Calculated properties

When a Zr atom (in Cl3Zr; bonded to 3 Cl, and to 3 O of the surface) of the adsorbed product of the step O-H* + ZrCl4 → O-ZrCl3* + HCl on hydroxylated hexagonal La2O3(0001) surface at a coverage of 10.0 OH nm⁻² (coverage 0.83 per nm²) is calculated with r2SCAN ΔSCF on r2SCAN+rVV10 geometries (remark: not checked against measurements; one of several forms of this termination; the surface is metastable, as it has a lower form; the product may have lower forms; less sure for a transition metal in a compound), the initial-state contribution to the Zr 3d5/2 core-level shift relative to Zr bonded to 4 Cl in gas-phase ZrCl4 is -2.75 eV.